Calculated properties

PBE0-D3(BJ) run on gaseous H2O finished: dipole moment (magnitude) = 1.86 D, HOMO level = -9.07 eV, calculated HOMO-LUMO gap = 8.68 eV, E_ZPE = 56.7 kJ/mol, S_m° (T = 298 K) = 189 J/(mol K)
PBE0-D3(BJ) run on gaseous NH3 finished: dipole moment (magnitude) = 1.52 D, HOMO level = -7.71 eV, calculated HOMO-LUMO gap = 7.44 eV, E_ZPE = 90.6 kJ/mol, S_m° (T = 298 K) = 192 J/(mol K)
scalar-relativistic r²SCAN run on isolated neutral Fe–Rh diatomic system, sign convention: + for a positive Rh end, state: lowest found finished: dipole moment with the atoms 1.2 Å apart = -0.17 D, dipole moment with the atoms 1.3 Å apart = -0.11 D, dipole moment with the atoms 1.4 Å apart = 0.71 D, dipole moment with the atoms 1.5 Å apart = 0.52 D, dipole moment with the atoms 1.6 Å apart = 0.44 D, dipole moment with the atoms 1.8 Å apart = 0.06 D
PBE0-D3(BJ) run on gaseous [AlHCl2]2 finished: total dipole moment = 0.01 D, energy of the highest occupied molecular orbital = -9.15 eV, calculated HOMO–LUMO gap = 8.24 eV, vibrational zero-point energy = 57.2 kJ/mol, standard-state entropy at 298 K = 405 J/(mol K), ω of the strongest IR band (harmonic) = 609 cm^-1
PBE0-D3(BJ) run on gaseous SiBr2 finished: total dipole moment = 0.83 D, energy of the highest occupied molecular orbital = -7.54 eV, calculated HOMO–LUMO gap = 4.48 eV, vibrational zero-point energy = 5.6 kJ/mol, standard-state entropy at 298 K = 305 J/(mol K), ω of the strongest IR band (harmonic) = 406 cm^-1
PBE0-D3(BJ) run on gaseous GeCl2(PH3) finished: total dipole moment = 4.60 D, energy of the highest occupied molecular orbital = -7.28 eV, calculated HOMO–LUMO gap = 5.82 eV, vibrational zero-point energy = 75.9 kJ/mol, standard-state entropy at 298 K = 373 J/(mol K), ω of the strongest IR band (harmonic) = 963 cm^-1
scalar-relativistic r²SCAN run on isolated neutral I–Bi diatomic system, sign convention: + for a positive Bi end, state: lowest found finished: dipole moment with the atoms 0.4 Å apart = -1.03 D, dipole moment with the atoms 0.45 Å apart = -1.06 D, dipole moment with the atoms 0.5 Å apart = -0.56 D, dipole moment with the atoms 0.6 Å apart = -0.80 D, dipole moment with the atoms 0.7 Å apart = 0.61 D, dipole moment with the atoms 0.8 Å apart = -0.67 D
scalar-relativistic r²SCAN run on isolated neutral I–Au diatomic system, sign convention: + for a positive Au end, state: lowest found finished: dipole moment with the atoms 1.5 Å apart = 1.49 D, dipole moment with the atoms 1.6 Å apart = 1.73 D, dipole moment with the atoms 1.8 Å apart = 1.97 D, dipole moment with the atoms 2 Å apart = 2.10 D, dipole moment with the atoms 2.2 Å apart = 2.22 D, dipole moment with the atoms 2.4 Å apart = 2.39 D
scalar-relativistic r²SCAN run on isolated neutral Cl–Rh diatomic system, sign convention: + for a positive Rh end, state: lowest found finished: dipole moment with the atoms 2 Å apart = 3.41 D
scalar-relativistic r²SCAN run on isolated neutral Co–Pd diatomic system, sign convention: + for a positive Pd end, state: lowest found finished: dipole moment with the atoms 0.7 Å apart = 0.42 D, dipole moment with the atoms 0.8 Å apart = 0.44 D, dipole moment with the atoms 0.9 Å apart = 0.56 D, dipole moment with the atoms 1 Å apart = 0.75 D, dipole moment with the atoms 1.1 Å apart = 0.66 D, dipole moment with the atoms 1.2 Å apart = 0.23 D
ωB97X-D3(BJ) run on gaseous MoH(O)(OH)Br2 finished: magnitude of the dipole moment = 2.37 D
rev-vdW-DF2 run on gaseous Al(iPr-amd)3, from the crystal with space group R3, 1 formula unit per primitive cell, hypothetical packing copied from the In analogue, an ordered model of a disordered crystal finished: dipole moment magnitude = 0.19 D, harmonic wavenumber of the lowest-frequency vibrational mode = 24 cm^-1, mean Al-N bond length = 2.029 angstrom
PBE0-D3(BJ) run on gaseous Y(SiMe3)3 finished: total dipole moment = 4.79 D, energy of the highest occupied molecular orbital = -5.42 eV, calculated HOMO–LUMO gap = 3.40 eV, vibrational zero-point energy = 869.1 kJ/mol, standard-state entropy at 298 K = 733 J/(mol K), ω of the strongest IR band (harmonic) = 846 cm^-1
scalar-relativistic r²SCAN run on isolated neutral V–Xe diatomic system, sign convention: + for a positive Xe end, state: lowest found finished: dipole moment with the atoms 2.2 Å apart = 1.17 D, dipole moment with the atoms 2.4 Å apart = 1.78 D, dipole moment with the atoms 2.6 Å apart = 2.04 D, dipole moment with the atoms 2.8 Å apart = 1.99 D, dipole moment with the atoms 3 Å apart = 1.76 D
ωB97M-V without VV10//ωB97X-D3(BJ) run on gaseous AlF2Cl, name: chlorodifluoroaluminium finished: permanent electric dipole moment = 0.51 D
ωB97M-V without VV10//ωB97X-D3(BJ) run on gaseous Se(NH2)2, name: diamidoselenium finished: permanent electric dipole moment = 2.55 D
ωB97M-V without VV10//ωB97X-D3(BJ) run on gaseous SnF3I, name: trifluoroiodotin finished: permanent electric dipole moment = 3.25 D
ωB97M-V without VV10//ωB97X-D3(BJ) run on gaseous VMe3, name: trimethylvanadium finished: permanent electric dipole moment = 0.39 D
ωB97M-V without VV10//ωB97X-D3(BJ) run on gaseous Ru(O)H2, name: dihydridooxoruthenium finished: permanent electric dipole moment = 3.21 D
ωB97X-D3(BJ) run on gaseous MoH(O)2I finished: magnitude of the dipole moment = 1.96 D
scalar-relativistic r²SCAN run on isolated neutral Si–Tl diatomic system, sign convention: + for a positive Tl end, state: lowest found finished: dipole moment with the atoms 2 Å apart = 0.82 D, dipole moment with the atoms 2.2 Å apart = 1.17 D, dipole moment with the atoms 2.4 Å apart = 1.63 D
scalar-relativistic r²SCAN run on an isolated pair of neutral P and Zn atoms, lowest electronic state found, positive if the Zn end is positive finished: dipole moment with the atoms 1.8 Å apart = 3.06 D, dipole moment with the atoms 2 Å apart = 3.41 D, dipole moment with the atoms 2.2 Å apart = 0.44 D
ωB97M-V without VV10//ωB97X-D3(BJ) run on gaseous IMe, name: 1,3-dimethylimidazol-2-ylidene finished: permanent electric dipole moment = 2.50 D, mean static electronic polarizability ⟨α⟩ = 11.6 Å³
ωB97M-V without VV10//ωB97X-D3(BJ) run on gaseous SnH2(py), name: dihydrido(pyridine)tin finished: permanent electric dipole moment = 6.37 D